[r2SCAN] Ti2NbAl5 (#139), shear strain of +4.5% between the [100] and [001] directions: density of states within about 0.2 eV of the Fermi level = 0.574 states/eV per atom, energy relative to the unstrained cell = 11.67 meV/atom, shear stress = 5.213 GPa
[optB88-vdW] Zr3C4 (#71): density of states within about 0.2 eV of the Fermi level = 0.423 states/eV per atom
[r2SCAN] RhGe (#62), shear strain of +2.25% between the [010] and [001] directions: density of states within about 0.2 eV of the Fermi level = 0.455 states/eV per atom, energy relative to the unstrained cell = 1.953 meV/atom, shear stress = 1.818 GPa
[MS-B86bl] Zr3NO (#148), shear strain of +3.38% between the [1-100] and [0001] directions: density of states within about 0.2 eV of the Fermi level = 0.467 states/eV per atom
[PBEsol] FeCo8 (I4/mmm): density of states within about 0.2 eV of the Fermi level = 1.053 states/eV per atom, spin polarisation near the Fermi level = -69.31 %, largest spin moment on one atom = 2.542 μB, magnetocrystalline anisotropy (positive for an easy axis) = 0.003 meV/atom, magnetocrystalline anisotropy per volume (positive for an easy axis) = 0.052 MJ/m³, orbital moment of the most magnetic element = 0.056 μB
[WC] VMnCo6 (#187): density of states within about 0.2 eV of the Fermi level = 1.248 states/eV per atom
[rSCAN] Sc2RuPt (Fm-3m): density of states within about 0.2 eV of the Fermi level = 0.267 states/eV per atom, mean Fermi velocity = 5.550 10⁵ m/s
[vdW-DF-cx] Ni5CuGa4 (#123): density of states within about 0.2 eV of the Fermi level = 0.477 states/eV per atom
[AM05] Ag5Pd3 (#10): density of states within about 0.2 eV of the Fermi level = 0.398 states/eV per atom
[PBEsol] Ti2MoGe6 (C222): density of states within about 0.2 eV of the Fermi level = 0.333 states/eV per atom
[r2SCAN-L] La2TiZnAs2O2 (#115), uniaxially strained by -0.75% along [100]: density of states within about 0.2 eV of the Fermi level = 0.529 states/eV per atom
[BEEF-vdW] MoRh6Ga (#123): density of states within about 0.2 eV of the Fermi level = 0.669 states/eV per atom
[r2SCAN] Sc2Ir3Pb2 (#160): density of states within about 0.2 eV of the Fermi level = 0.318 states/eV per atom
[TASK] Au2Ag2Ga (#15): density of states within about 0.2 eV of the Fermi level = 0.289 states/eV per atom
[r2SCAN] Ru3Ga2B2 (Cmmm), +3.6% uniaxial strain along [001], other dimensions held: density of states within about 0.2 eV of the Fermi level = 0.519 states/eV per atom, energy relative to the unstrained cell = 16.56 meV/atom, uniaxial stress, positive in tension = 10.94 GPa
[mBEEF] Hf2OCl5 (#139), biaxial ε∥ = +2%, (001) plane: density of states within about 0.2 eV of the Fermi level = 0.359 states/eV per atom
[PBEsol] CsKRhF6 (#156), shear strain of +4.5% between the [0001] and [1-100] directions: density of states within about 0.2 eV of the Fermi level = 0.862 states/eV per atom, spin polarisation near the Fermi level = -98.75 %, largest spin moment on one atom = 0.531 μB, energy relative to the unstrained cell = 0.844 meV/atom, shear stress = 0.330 GPa
[MS2] Cs2KVBr6 (Fm-3m), on the lattice of Cs2KVCl6 (remark: doubtful: the average over energy may be far from the value at the Fermi level itself, and can even change the other way): density of states within about 0.2 eV of the Fermi level = 0.726 states/eV per atom
[mBEEF] Hf5Cd4Al (#123), biaxial ε∥ = +0.5%, (001) plane: density of states within about 0.2 eV of the Fermi level = 0.861 states/eV per atom
[PBEsol] Ni3Si4 (#12), biaxial ε∥ = -1.2%, (010) plane (remark: doubtful: the k-mesh, or the interpolation on it, may be too coarse): density of states within about 0.2 eV of the Fermi level = 0.326 states/eV per atom
[HSE03] Ca2LaIr (#63): density of states within about 0.2 eV of the Fermi level = 0.506 states/eV per atom
[PBEsol] RuCu4Al5 (#12): density of states within about 0.2 eV of the Fermi level = 0.350 states/eV per atom, shear modulus (Hill average) = 70.46 GPa, Young's modulus (Hill average) = 179.9 GPa, Poisson's ratio (Hill average) = 0.277, longitudinal speed of sound in a polycrystal = 6.243 km/s, transverse speed of sound in a polycrystal = 3.467 km/s
[AM05] ZrRuSb (#157): density of states within about 0.2 eV of the Fermi level = 0.503 states/eV per atom
[r2SCAN+rVV10] V2AlC (#194), keeping the Ta2AlC lattice: density of states within about 0.2 eV of the Fermi level = 0.724 states/eV per atom